DFT results

amorphous SiOₓ with x = 1.5 (modelled as Si44O66), reaction Si-Si + HF → Si-F + H-Si of one molecule with one Si-Si bond, at one 2.33 Å bond picked for a low transition state, with the attacked Si bonded to 2 O and 2 Si, and the leaving Si to 2 O and 2 Si at angles of 101°, 111° and 122° to the bond by r²SCAN on r²SCAN+rVV10 geometries (remark: barely checked against measurements; the glass is a bond-switching model; probably about 0.2 eV too low, to judge by coupled cluster on molecules; the highest of 2 saddles) => transition-state energy relative to the gas-phase molecule and pristine glass 0.68 eV, activation energy relative to the molecule's lowest-energy state next to the bond 0.98 eV
solid Sn(C5H8NS2)(Me)2Cl (C5H8NS2 has SMILES S=C([S-])N1CCCC1), molecular crystal, space group P-1, 2 formula units per primitive cell by rev-vdW-DF2 (remark: this method missed its lab check on differences between like compounds) => ΔZPE of sublimation -3.8 kJ mol⁻¹
Er-doped polar orthorhombic Hf0.5Zr0.5O2 (Pca2₁) with Er on 6.25% of cation sites and charge-compensating vacancies on 1.56% of O sites, (111) film at -2% biaxial strain, one quasi-random Hf15Zr15Er2O63 cell by r²SCAN+rVV10 => calculated density 8.444 g/cm^3, effective polar-mode frequency 315 cm-1
a-In–Ga–Zn–O with cation ratio In:Ga:Zn = 4:2:3, O atom (bonded to 2 In, 1 Ga and 1 Zn at 1.94 to 2.20 Å), defect-free, quenched sample 4 by LAK on r²SCAN geometries (remark: such values missed their lab check; a learned potential made the glass) => ¹⁷O C_Q 1.36 MHz